## h-BN (P63/mmc), Al on B's site next to Al on B's site, at the measured lattice, charge +1, spin 1/2, about C2 symmetry, nucleus: B with 3 N at 1.42 to 1.47 Å, 2.88 Å from the atom with the most spin, mean of 2 alike
HSE06 hybrid DFT results
remark: in a test radical the isotropic part was over 25% off the all-electron value
isotropic component of the boron-11 hyperfine interaction: -4.20 MHz
¹¹B anisotropic hyperfine constant b (A∥ = a + 2b): 0.65 MHz